Computed values

1. orpiment (arsenic trisulfide): r2SCAN+D3(BJ) electron effective mass 1.05 m_e
2. ordered Sb2S0.5Se0.5Te2 (No. 8): r2SCAN+rVV10 electron effective mass 0.14 m_e
3. C20H13Br2P (No. 2): optB86b-vdW electron effective mass 2.41 m_e
4. TaAuBr6 (No. 148): mTASK electron effective mass 0.71 m_e
5. ordered AlP0.875As0.125 (No. 42), with the lattice vectors of Ga8P7As: MGGAC electron effective mass 0.32 m_e
6. delafossite AgInO2 (R-3m), +3.6% shear strain between [11-20] and [0001]: DFT-r2SCAN electron effective mass 0.31 m_e
7. LiCa2AgCl6 (R3): optPBE-vdW electron effective mass 0.55 m_e
8. ordered Sr2Zn0.5Cd0.5Si2OS6 (No. 81): DFT-HSE06 electron effective mass 0.37 m_e